Calculations on a Ga atom (neighbours O at 1.83, 1.85, 1.97 and 2.23 Å; H at 1.56 Å; nearest metal Zn at 3.02 Å; 1.56 Å from the defect) at an O vacancy holding two H (charge 0; as two H on metals; the missing O was bonded to 2 Ga and 1 Zn; nearest metals Ga at 1.9 Å, Ga at 2.0 Å, Zn at 2.2 Å, Ga at 3.1 Å and Ga at 3.2 Å) in a-InGaZnO (In:Ga:Zn = 1:3:2) with r2SCAN (remark: not checked against measurements; a learned potential made the glass; with the core hole its sign may differ) yield an initial-state Ga 1s binding-energy shift (relative to its element's mean in the defect-free film) of -0.25 eV and an initial-state Ga 1s binding-energy shift (relative to the same atom without the defect) of -0.29 eV.
Calculations on the formation of CN* and H* from HCN* on the Al/Ni-terminated NiAl(110) slab with Al(CH$_3$) preadsorbed at a surface density of 7.5 nm⁻² (0.94 nm² surface supercell) with harmonic transition-state theory on rev-vdW-DF2 (remark: this method missed its lab check on clean surfaces' barriers; the barrier may be too high, as the path starts above the reactants' lowest state; the saddle has no imaginary mode on a rigid slab; the layer rearranges into a higher form than its reference, and a lower one may exist; may be too fast, as any rise to the separated fragments isn't counted) yield a log10 of the reaction probability per collision from the gas (300 °C, if the layer doesn't block it) of -15.8.